Computed values

At the DFT (PBEsol) level, TiTaGe2Si2 in F222 shows a density of states within about 0.2 eV of the Fermi level of 0.290 states/eV per atom, a shear modulus (Hill average) of 115.5 GPa, a Young's modulus (Hill average) of 279.3 GPa, a Poisson's ratio (Hill average) of 0.209, a longitudinal speed of sound in a polycrystal of 6.250 km/s and a transverse speed of sound in a polycrystal of 3.791 km/s.

At the MS2 level, Fe6PtPd in Fm-3m (+1.5% uniaxial strain along [001]) shows a density of states within about 0.2 eV of the Fermi level of 0.987 states/eV per atom, a spin polarisation near the Fermi level of -69.89 %, a largest spin moment on one atom of 2.886 μB, an energy relative to the unstrained cell of -1.524 meV/atom and a uniaxial stress, positive in tension of -1.563 GPa.

According to SOGGA, Mn6CoNi3 in P4mm (remark: doubtful) has a density of states within about 0.2 eV of the Fermi level of 1.326 states/eV per atom, a spin polarisation near the Fermi level of 34.97 % and a largest spin moment on one atom of 1.437 μB.

At the AM05 level, WPtCu in I4mm shows a density of states within about 0.2 eV of the Fermi level of 0.469 states/eV per atom and a mean Fermi velocity of 4.633 10⁵ m/s.

According to r2SCAN meta-GGA, MoCu₃Co₂ in P-6m2 (in the MoRu₃Co₂ lattice) has a density of states within about 0.2 eV of the Fermi level of 0.642 states/eV per atom, a spin polarisation near the Fermi level of -35.82 % and a largest spin moment on one atom of 2.064 μB.

According to WC, Ru₂CuAl₆ in C2/m has a density of states within about 0.2 eV of the Fermi level of 0.208 states/eV per atom.

At the DFT-LDA level, BaPdAuGa in R3m shows a density of states within about 0.2 eV of the Fermi level of 0.532 states/eV per atom and a mean Fermi velocity of 5.906 10⁵ m/s.

At the rev-vdW-DF2 level, PdNO₂F₆ in Cmmm shows a density of states within about 0.2 eV of the Fermi level of 0.672 states/eV per atom, a spin polarisation near the Fermi level of -61.15 % and a largest spin moment on one atom of 0.366 μB.

At the r2SCAN meta-GGA level, InGa₂B₂Sb₅ in R3m shows a density of states within about 0.2 eV of the Fermi level of 0.072 states/eV per atom.

According to MS-B86bl, P₂S₂Se in Immm has a density of states within about 0.2 eV of the Fermi level of 0.273 states/eV per atom.

According to M06-SX, Pd3WSe5 in R3 has a density of states within about 0.2 eV of the Fermi level of 0.249 states/eV per atom.

According to optB88-vdW, Nb5Cr in Cmmm has a density of states within about 0.2 eV of the Fermi level of 1.301 states/eV per atom.

According to SG4, HfAuAg4 in F-43m has a density of states within about 0.2 eV of the Fermi level of 0.564 states/eV per atom.

At the r2SCAN meta-GGA level, UReB₃ in P6₃/mmc (uniaxially strained by +0.8% along [11-20]) shows a density of states within about 0.2 eV of the Fermi level of 0.674 states/eV per atom, an energy relative to the unstrained cell of 1.240 meV/atom and a uniaxial stress, positive in tension of 4.072 GPa.

At the r2SCAN meta-GGA level, RhSi₂ in Fm-3m shows a density of states within about 0.2 eV of the Fermi level of 0.327 states/eV per atom, a mean Fermi velocity of 8.764 10⁵ m/s, a shear modulus (Hill average) of 18.12 GPa, a Young's modulus (Hill average) of 52.53 GPa, an elastic constant C11 of 184.4 GPa and an elastic constant C12 of 167.5 GPa.

According to DFT (PBEsol), SmTi₂AlN in P4/mmm (3 GPa) has a density of states within about 0.2 eV of the Fermi level of 1.807 states/eV per atom, a spin polarisation near the Fermi level of 58.24 % and a largest spin moment on one atom of 5.257 μB.